First-principles data

At the phonons at Γ and the response to a field (r2SCAN+rVV10) level, CuPt-ordered GaAs0.5P0.5 (R3m) shows an AMSET input static dielectric constant ε0 of 12.2 and a ħω_po of 43 meV.
At the phonons at Γ and the response to a field (r2SCAN) level, AgLuSe2 (P212121) shows an AMSET input static dielectric constant ε0 of 16.3 and a ħω_po of 23 meV.
According to phonons at Γ and the response to a field (r2SCAN+rVV10), SnAu2BaS4 (I222) has an AMSET input static dielectric constant ε0 of 11.6 and a ħω_po of 14 meV.
At the phonons at Γ and the response to a field (r2SCAN+rVV10) level, Tl2Hg3Te4 (C2/c) shows an AMSET input static dielectric constant ε0 of 27.6 and a ħω_po of 9 meV.
At the phonons at Γ and the response to a field (r2SCAN) level, CdZnGe2P4 (I-4) shows an AMSET input static dielectric constant ε0 of 12.8 and a ħω_po of 42 meV.
According to phonons at Γ and the response to a field (r2SCAN), Zn2OS (I-42d) has an AMSET input static dielectric constant ε0 of 9.6 and a ħω_po of 55 meV.
According to phonons at Γ and the response to a field (r2SCAN+rVV10), ordered Mg0.75Cd0.25O (Pmn21) has an AMSET input static dielectric constant ε0 of 6.5 and a ħω_po of 74 meV.
At the phonons at Γ and the response to a field (r2SCAN+rVV10) level, ordered Hg0.5Cd0.25Zn0.25S (I-4) (temperature: 600, bands: hse06, carriers: electrons, doping: 19) shows an AMSET input static dielectric constant ε0 of 14.2 and a ħω_po of 24 meV.
According to phonons at Γ and the response to a field (r2SCAN), tetragonal chalcocite (Cu2S) (temperature: 600, bands: hse06, carriers: electrons, doping: 19) has an AMSET input static dielectric constant ε0 of 14.3 and a ħω_po of 26 meV.
At the phonons at Γ and the response to a field (r2SCAN+rVV10) level, ZnMgCaAs2 (P3m1) (temperature: 900, bands: hse06, carriers: electrons, doping: 19) shows an AMSET input static dielectric constant ε0 of 16.0 and a ħω_po of 31 meV.
According to phonons at Γ and the response to a field (r2SCAN), In5P3S3 (Pmm2) has an AMSET input static dielectric constant ε0 of 11.6 and a ħω_po of 25 meV.
At the phonons at Γ and the response to a field (r2SCAN+U) level, Cu2Sr4O7 (P21/c) shows an AMSET input static dielectric constant ε0 of 14.0 and a ħω_po of 42 meV.
At the phonons at Γ and the response to a field (r2SCAN) level, CdCu2SiSe4 (I-42m) (temperature: 300, bands: hse06, carriers: holes, doping: 19) shows an AMSET input static dielectric constant ε0 of 11.2 and a ħω_po of 22 meV.
At the phonons at Γ and the response to a field (r2SCAN) level, PtGeTe (P213) shows an AMSET input static dielectric constant ε0 of 32.8 and a ħω_po of 24 meV.
At the phonons at Γ and the response to a field (r2SCAN) level, MgCu2SiSe2S2 (Pmn21) (temperature: 600, bands: hse06, carriers: holes, doping: 19) shows an AMSET input static dielectric constant ε0 of 8.6 and a ħω_po of 39 meV.
According to phonons at Γ and the response to a field (r2SCAN), In2Ba3Te2S4 (Imm2) (temperature: 900, bands: hse06, carriers: holes, doping: 19) has an AMSET input static dielectric constant ε0 of 12.3 and a ħω_po of 20 meV.